{"formula": "Ga6N5As", "sg": "P31m", "xc": "r²SCAN", "hole mass (harmonic mean over directions) [m_e]": 0.393}
{"formula": "Bi2VSbO8", "sg": "I-4", "xc": "r²SCAN", "hole mass (harmonic mean over directions) [m_e]": 1.264, "highest zone-centre vibration of the computed cell [cm⁻¹]": 794.1}
{"formula": "PbHg4S5", "sg": "Imm2", "xc": "r²SCAN", "hole mass (harmonic mean over directions) [m_e]": 1.832}
{"formula": "SrPdF6", "sg": "R-3m", "xc": "r²SCAN", "remark": "doubtful", "hole mass (harmonic mean over directions) [m_e]": 4.506}
{"formula": "ZrSb2O6F2", "sg": "P-3m1", "xc": "AK13", "hole mass (harmonic mean over directions) [m_e]": 3.708}
{"formula": "BaCaBiPO6", "sg": "R3", "xc": "SOGGA11", "hole mass (harmonic mean over directions) [m_e]": 1.621}
{"formula": "MgCdNb2S7", "sg": "C2", "xc": "WC", "remark": "doubtful: the gap is so narrow that the bands may be inverted", "hole mass (harmonic mean over directions) [m_e]": 0.500}
{"formula": "CaWS4", "sg": "I41/a", "xc": "r²SCAN", "hole mass (harmonic mean over directions) [m_e]": 1.313}
{"formula": "GaAlPSb", "sg": "R3m", "xc": "LAK", "hole mass (harmonic mean over directions) [m_e]": 0.172}
{"formula": "CaMg3Te4", "sg": "P-43m", "xc": "GGA-PBEsol", "remark": "doubtful", "hole mass (harmonic mean over directions) [m_e]": 0.625}
{"formula": "MgSb2F12", "sg": "P-1", "xc": "HSE06+D3(BJ)", "remark": "doubtful", "hole mass (harmonic mean over directions) [m_e]": 8.629}
{"formula": "AgAuGa2Se4", "sg": "P2/m", "xc": "r²SCAN", "hole mass (harmonic mean over directions) [m_e]": 0.677, "highest zone-centre vibration of the computed cell [cm⁻¹]": 284.5, "energy of mixing from AuGaSe2 and AgGaSe2 in the P42/m structure [meV/atom]": 1.129}
{"formula": "LaTiBiO6", "sg": "P312", "xc": "GGA-PBEsol", "remark": "doubtful: two programs disagree under PBEsol", "hole mass (harmonic mean over directions) [m_e]": 3.916}
{"formula": "LiZrPdAl", "sg": "F-43m", "xc": "PBEsol+SOC", "remark": "doubtful", "hole mass (harmonic mean over directions) [m_e]": 0.897}
{"formula": "ScAlO3", "sg": "R-3", "xc": "r2SCAN+D3(BJ)-ATM", "remark": "doubtful", "hole mass (harmonic mean over directions) [m_e]": 2.021}
{"formula": "LiAgSc2S4", "sg": "I-4", "xc": "r2SCAN+D3(BJ)-ATM", "hole mass (harmonic mean over directions) [m_e]": 1.937}